First-principles data

- SrGe4O9 [P321, no. 150]: DFT (r2SCAN) formation energy -2.1 eV per atom
- Ga2S3 (gallium(III) sulfide) [R-3m, no. 166]: r2SCAN+rVV10 formation energy -0.7 eV per atom [measured: Ga2S3 (Cc): formation enthalpy -516.3 kJ/mol (298 K)]
- BaNb0.25Sn0.75O3 [Pm-3m], random alloy: DFT (r2SCAN) formation energy -2.6 eV per atom
- EuGa2I6 [R3, no. 146]: r2SCAN+rVV10 formation energy -1.0 eV per atom
- Ga1.875As0.125O3 [C2/m], random alloy: DFT (r2SCAN) formation energy -2.0 eV per atom
- TiTa3C4 [Pm-3m, no. 221]: DFT (r2SCAN) formation energy -0.8 eV per atom
- MnAl0.5Mg0.5Ge [P4/nmm], random alloy: DFT (r2SCAN) formation energy -0.2 eV per atom
- AgNb2PS10 [C2/c]: r2SCAN+rVV10 formation energy -0.7 eV per atom
- CuWxMo1−xO4 (x = 0.625) [P-1, no. 2], random solid solution: DFT (r2SCAN) formation energy -1.7 eV per atom
- LiHgSI [Pmma, no. 51]: r2SCAN+rVV10 formation energy -0.8 eV per atom
- Sc2Te [Pnma, no. 62]: DFT (r2SCAN) formation energy -0.9 eV per atom
- Y2O2.812Se0.188 [Ia-3, no. 206], random solid solution: DFT (r2SCAN) formation energy -3.7 eV per atom